Computed values

According to rev-vdW-DF2, the surface dissociation step H2(ad) → 2 H(ad) on molybdenum(321) with a pre-existing fluorine coverage of 10.8 atoms per nm² (1.11 nm² cell) (remark: this method missed its lab check on clean surfaces' barriers) has a forward activation barrier from the adsorbed reactant of 0.42 eV, a reverse reaction barrier with respect to separately adsorbed products of 0.88 eV and an ETS − E(gas-phase reactant) of 0.34 eV. At the RPBE//rev-vdW-DF2 level, the surface reaction CCO_ads → C2_ads + O_ads on Ru(0001) with 13.8 × 10¹⁴ cm⁻² of preadsorbed O (1.02 nm² cell) shows a forward activation barrier from the adsorbed reactant of 4.87 eV, a reverse reaction barrier with respect to separately adsorbed products of 0.68 eV and a ΔEa,app (covered − clean), with gas-phase reference states of 4.56 eV. According to RPBE//rev-vdW-DF2, acac ligand detachment from Rh(acac)3* to give Rh(acac)2* + acac* on Rh(111) with O preadsorbed at 5.1 × 10¹⁴ atoms/cm² (1.57 nm² cell, acac: acetylacetonate) (remark: DFT didn't follow the whole path; the reactant is unbound in this method, so this means little) has a forward activation barrier from the adsorbed reactant of 0.84 eV.